Computed values

crystal  symmetry  functional  minimum P–O interatomic distance [Å]  minimum Mn–O interatomic distance [Å]  minimum Cu–O interatomic distance [Å]  minimum Mg–O interatomic distance [Å]
Cu₂MgMn₄(PO₄)₆  P1  r²SCAN+U  1.49  1.84  1.92  2.02